DFT results

B3LYP-D4/C-PCM gives the first intermediate in the aqueous cleavage of the Si-N bond of SiF3-NHSiH3 (a cluster model of silicon nitride) by water (helped by ethylenediamine) (3 further explicit waters, etchant at 1 mol/L, associative path; at this point: adduct) a Si(central)–N(leaving) bond length of 1.715 Å, a d(Si–O) of the new bond of 1.729 Å and a ∠(new ligand–central atom–leaving group) of 124 °.
r2SCAN+rVV10 gives tetragonal (P42/nmc) ZrO2 with N on 3.12% of the anion sites and H on 3.12% of the anion sites (Zr32O60N2H2 supercell, cell shape and volume relaxed to zero stress) (remark: not checked against measurements) a VRH bulk modulus of 194 GPa and a Hill-averaged shear modulus of 78 GPa.
r2SCAN meta-GGA predicts that an O atom (bonded to 3 Zn; to 1 In and 3 Zn without the defect; 3.11 Å from the defect) at interstitial H (charge -1; as a hydroxyl; nearest metals Zn at 2.7 Å, In at 2.7 Å, In at 2.8 Å, Zn at 2.8 Å and In at 3.0 Å) in amorphous In-Zn oxide (In:Zn = 1:1) (remark: not checked against measurements; a learned potential made the glass; it may ionize in a larger cell; metals trap two of the electrons, and in HSE06 such forms are almost never as stable as charge +1; includes a lasting rearrangement of the glass; without the cell's charged background, about 0.2 eV higher per unit of positive charge; with the core hole its sign may differ) has an initial-state O 1s core-level shift (CLS) from the mean O binding energy in the defect-free film of -0.14 eV and an initial-state O 1s core-level binding energy shift relative to the same atom in the defect-free structure of -0.21 eV.
RPBE on rescaled r2SCAN geometries gives a suspended (111)-oriented film, 1.76 nm in thickness, of Rh (Fm-3m) (slab of 8 atomic layers, ordered F adlayer (8 atoms/nm²) on the top surface, 300 K, transport along [1-21]) (remark: not checked against measurements; for the clean film: the relaxation wasn't fully converged; for the clean film: functionals differ widely on its moments) a ballistic conductance ratio G/G_clean (same crystallographic direction) of 0.937.
r2SCAN+rVV10 gives a superlattice built from repeated rutile TiO2/SnO2 (001) bilayers (7 and 1 cation planes in turn, stress-free, space group Pmna, the ideal rutile cell's axes a ≤ b) (remark: not checked against measurements) a lattice parameter a of 4.608 Å, a cell length b of 4.608 Å, a unit-cell dimension c of 2.984 Å, a cell volume per formula unit of 31.69 Å³ and a greatest deviation of any interaxial angle from 90° of 0.2 °.
PBEsol on r2SCAN+rVV10 geometries predicts that a NaCl-type MgO–BeO superlattice with (111) orientation (stress-free C2/m phase, 3/1 cation-plane repeat, referred to the pseudocubic cell with a ≤ b ≤ c) (remark: not checked against measurements; the rock-salt cell is probably only metastable) has a mean Z*aa(Mg) of 1.97 e, a mean magnesium dynamical effective charge along the b axis of 1.99 e, a site-averaged BEC of Mg along c of 1.99 e, a mean Z*aa(Be) of 1.68 e, a mean beryllium dynamical effective charge along the b axis of 1.82 e and a site-averaged BEC of Be along c of 1.82 e.
DD-PBE0 + transition-state theory with r2SCAN prefactors gives an O vacancy in amorphous In-Zn oxide (In:Zn = 5:1) (174-atom sample no. 1) (remark: a learned potential made the glass; not checked against measurements) a log₁₀ Dq (cm² s⁻¹), q = +2, at 100 °C of -18.2, a log₁₀ Dq (cm² s⁻¹), q = +2, at 200 °C of -14.7, a log₁₀ Dq (cm² s⁻¹), q = +2, at 300 °C of -12.4 and a log₁₀ Dq (cm² s⁻¹), q = +2, at 400 °C of -10.9.
DFT-LDA gives (Sr, F) co-doped rutile TiO2 with 1 Sr replacing Ti and 2 F replacing O in 8 formula units (T = 0 K, single domain, strain fixed at the zero-stress geometry, most favorable configuration found, SG Imm2, ideal rutile cell axes, a ≤ b) (remark: the same calculation in r2SCAN+rVV10 missed its lab check; a very soft mode makes the permittivity uncertain along one axis; undoped rutile TiO2 comes out much too soft) a lowest principal static dielectric constant of 12.6, an intermediate principal static dielectric constant of 28.8 and a max. principal static k-value of 55.0.
transition-state theory on ωB97M(2)//PBE0-D3(BJ) predicts that the gas-phase reaction SnCl3(NEtMe) → SnHCl3 + MeN=CHMe (remark: not checked against measurements) has a log10 of the high-pressure-limit unimolecular rate constant k∞ in s⁻¹ at 200 °C of -11.9, a log10 of the high-pressure-limit unimolecular rate constant k∞ in s⁻¹ at 300 °C of -7.5 and a log10 of the high-pressure-limit unimolecular rate constant k∞ in s⁻¹ at 400 °C of -4.4.
DFT (PBEsol) gives wurtzite-type Al0.67Sc0.33N with gallium substituted on 16.7% of the cation sites (zero stress, single Al24Sc16Ga8N48 SQS, homogeneous polarization switching via the nonpolar h-BN-like phase) a ½ΔP on switching, c-axis component of 111.9 μC cm⁻².
r2SCAN ΔSCF predicts that O(i) in ZnGaInO4 (P2/m) (Ga and Zn ordered in rows, charge 0, on the O site with 1 Ga at 1.94 Å and 3 In at 2.21 to 2.23 Å, atom: O with 2 Ga at 1.87 to 1.90 Å and 1 Zn at 1.97 Å, 4.7 Å from the defect) (remark: such values missed their lab check) has an oxygen 1s core-electron binding energy minus its value at the same site in the defect-free lattice of -0.21 eV, an O 1s binding energy minus its site-averaged value in the defect-free lattice of 0.06 eV, an initial-state O 1s binding-energy shift with respect to the corresponding site in the pristine crystal of -0.25 eV and a screening contribution to the O 1s binding-energy shift with respect to the corresponding site in the pristine crystal of 0.04 eV.
HSE06 on r2SCAN geometries gives an In atom (bonded to 6 O; 3.09 Å from the defect) at interstitial H (charge -1; as H on metal; nearest metals Zn at 1.6 Å, Zn at 1.9 Å, Zn at 2.1 Å, Zn at 2.3 Å and Zn at 3.0 Å) in amorphous oxide with a metal composition of In:Ga:Zn = 2:1:3 (remark: such values missed their lab check, which had only other elements; a learned potential made the glass; usually not the lowest form at this charge) an indium-115 quadrupolar coupling C_Q of -150 MHz.